We ran r2SCAN+U on Mn3Sn3Te2O16 (Cm) and found that its N$_{v}$ at room temperature is 2.4e+20 cm^-3, its VB1–VB2 splitting in the spin channel of the VBM is 0.32 eV and its energy separation between the spin-up and spin-down valence-band maxima is 1.18 eV.

We ran r2SCAN shifted to the HSE06 gap on the thallium indium fluoride TlIn$_{3}$F$_{10}$ (No. 51) and found that its zero-frequency electronic refractive index is 1.60, its ion-clamped dielectric constant is 2.55, its index of refraction at 589 nm is 1.62, its double refraction at long wavelengths is 0.002, its birefringence at 589 nm is 0.001 and its constringence is 45.

When the magnesium cobalt hydride Mg$_{2}$CoH$_{5}$ (No. 107) is calculated with r2SCAN shifted to the HSE06 gap, the theoretical onset–gap separation (E$_{onset}$ − E$_{gap}$) is 1.62 eV, the direct absorption edge (α = 10 μm⁻¹) is 2.71 eV, the direct contribution to the absorption coefficient at 589 nm is 0.00 per μm and the η$_{max}$ of an ideal 0.5 μm thick solar cell (direct transitions only) is 2.8 %.

We ran DFT (r2SCAN) on In$_{2}$GaSn intermetallic (No. 225) and found that its formation energy per atom is 0.14 eV atom⁻¹.

When K$_{2}$CdSn intermetallic (No. 63) is calculated with DFT (r2SCAN), the V$_{zz}$ at the Sn nucleus is -4.95 ×10²¹ V/m² and the asymmetry parameter of the electric field gradient at Sn is 0.77.

We ran r2SCAN+U on the cadmium nickel rhodium fluoride CdNiRhF$_{6}$ (No. 163) and found that its conduction-band effective mass is 4.10 m_0.

We ran DFT (r2SCAN) on La$_{2}$Ir$_{4}$Sb$_{3}$As (No. 115) and found that its average Bader charge of La is 1.61 e, its average Bader charge of Ir is -1.03 e, its average Bader charge of Sb is 0.34 e and its average Bader charge of As is -0.11 e.

We ran DFT (r2SCAN) on Ni4Ir2Pt3 (C2/m) and found that its N(E$_{F}$) including spin-orbit coupling is 1.01 per eV per atom and its SOC-corrected cohesive energy is 5.19 eV atom⁻¹.